Computed values

r2SCAN meta-GGA predicts that Na₃AuO [Pm3̄m, #221] has a density of 5.01 g/cm³, an energy above competing phases of 37 meV/atom and a cohesive energy of 2.82 eV/atom.